Calculated properties

DFT-r2SCAN predicts that monoclinic calcium scandium tantalum oxide (Ca2ScTaO6) [P21/c, #14] has an electron mass (at 5° from the normal to the ab plane) of 0.91 m_e, an electron mass (along b) of 0.99 m_e and an electron mass (at 5° from a) of 1.2 m_e.
r2SCAN+rVV10 gives tetragonal lanthanum gold antimonide (LaAuSb2) [P4/nmm, #129] a states at the Fermi level of 0.24 per eV per atom.
r2SCAN+U gives monoclinic lanthanum magnesium vanadium oxide (La2MgVO6) [P21/c, #14] a shear modulus of 84.6 GPa, a Young's modulus of 215 GPa, a Poisson ratio of 0.27, a density of 6.21 g/cm³, a hydrostatic bulk modulus of 155 GPa and a universal anisotropy index of 0.07.
r2SCAN+U predicts that trigonal CrBaAsO6 [P312, #149] has a hole mass (in the ab plane) of 4.7 m_e and a hole mass (along c) of 6.9 m_e.
r2SCAN+rVV10 gives cubic Y3Ag3Bi4 intermetallic [I-43d, #220] a mean Bader basin volume (Y) of 17.5 Å³, a mean Bader basin volume (Ag) of 23.1 Å³ and a mean Bader basin volume (Bi) of 33.6 Å³.
r2SCAN+rVV10 gives monoclinic thallium cerium silver sulfide (Tl2CeAg2S4) [C2/m, #12] a hole mass (along b) of 0.83 m_e, a hole mass (at 5° from [10−1]) of 5.1 m_e and a hole mass (at 27° from the normal to the ab plane) of 9.2 m_e.
DFT-r2SCAN gives Pd4Cu3Ag [P4/mmm] a mean Bader charge (Pd) of -0.22 e, a mean Bader charge (Cu) of 0.26 e and a mean Bader charge (Ag) of 0.10 e.
DFT-HSE06 predicts that monoclinic rubidium bismuth plutonium sulfide (Rb3Bi2PuS6) [C2/m, #12] has a calculated least direct gap of 2.71 eV.